Simulation summary

Crystal  Case  Functional  Remark  ΔE relative to the most stable form with -43m site symmetry [eV]  avg. NN bond length at the Si atom [Å]  Shortest bond length around Si [Å]  Longest bond distance from Si to its first coordination shell [Å]  Displacement of the Si atom from its ideal lattice site [Å]  Total magnetization per dopant atom [μB]
cubic BN (F-43m) doped with Si on 6.25% of the N sites (5.3×10²¹ cm⁻³)  periodic array of neutral dopants, at the undoped r2SCAN lattice, a competing form, site symmetry 3m  r2SCAN meta-GGA  not checked against measurements  0.00  1.809  1.784  1.885  0.04  1